With ωB97M-V//r²SCAN+rVV10, we obtain for the reaction FC6H4NH2* → FC6H4NH2 at a full inhibitor layer of FC6H4NH2 (bound by FC6H4NH2 + OH* → C6H5NF* + H2O; 3.3 per nm²) on non-crystalline HfO2 with 6.7 surface OH groups per square nanometer (1.19 nm² surface unit cell) (remark: r2SCAN+rVV10 missed its lab check on layers' densities and losses; one patch of a glass that a learned potential made; the saddle may be that of another motion) an Ea of 0.46 eV.
With transition-state theory on rev-vdW-DF2//r²SCAN+rVV10, we obtain for bis(ethylcyclopentadienyl)ruthenium adsorbed on a full inhibitor layer of chlorotrimethylsilane (bound by SiMe3Cl → SiC3H8Cl* + ½ H2; 2.5 per nm²), less one molecule per cell, on bare Ru(0001) (1.57 nm² cell, gas at 10 Pa) (remark: not checked against measurements; a better pose may have been missed; the inhibitors move aside, over an unknown barrier; with estimated vibrations) a log10(θ) at adsorption-desorption equilibrium for the intact molecule, 250 °C, reactions ignored of -9.1.
Calculations on the reaction RuO4 → RuO3* + O* at a full inhibitor layer of 1-hexyne (bound by BuCCH → C6H9* + ½ H2; 5.6 per nm²), less one molecule per cell, on bare TiN(100) surface (1.78 nm² supercell, gas pressure 10 Pa) with transition-state theory on r²SCAN+rVV10 (remark: not checked against measurements; a surface atom is drawn up, over an unknown barrier; from a constrained structure, not a true saddle; its electronic state is in doubt; the adsorbed precursor is ionized, so this holds only at about one per cell; the inhibitors move aside, over an unknown barrier; the top may be a constrained point on the way into the layer; the top of the way in, as none of the reaction's own was located; with estimated vibrations) yield a log10 of the prefactor of the reaction from the adsorbed state in s⁻¹ at 250 °C of 12.1 and a lg(k/s⁻¹) for the reaction starting from the adsorbed state, 250 °C of 9.5.
Calculations on the reaction [C6H6N]* + Hf(MeCp)2Me2 → Me* + [C6H6N]Hf(MeCp)2Me* (Hf(MeCp)2Me2 = dimethylbis(methylcyclopentadienyl)hafnium) at a full inhibitor layer of aniline (bound by aniline → C6H6N* + ½ H2; 2.7 per nm²) on bare W(110) surface (1.48 nm² surface unit cell) with optB88-vdW//r²SCAN+rVV10 (remark: not checked against measurements) yield an apparent barrier (transition state vs. separated reactants) of 0.25 eV, a reaction barrier from the adsorbed state of 1.28 eV and a reaction energy with the products still adsorbed, referenced to the separated reactants of -1.02 eV.
With transition-state theory on ωB97M-V//r²SCAN+rVV10, we obtain for trihydrido(trimethylamine)aluminium adsorbed on non-crystalline SiO2 with 4.1 surface OH groups per square nanometer (1.45 nm² surface unit cell) (remark: not checked against measurements; one patch of a glass that a learned potential made; the slab has a lower form) a kB T² d ln k_des/dT for molecular desorption at 250 °C of 1.01 eV, a log10(k_des/s⁻¹) for molecular desorption at 150 °C of 4.8, a log10(k_des/s⁻¹) for molecular desorption at 250 °C of 7.1, a log10(k_des/s⁻¹) for molecular desorption at 350 °C of 8.6 and a log10(k_des/s⁻¹) for molecular desorption at 450 °C of 9.7.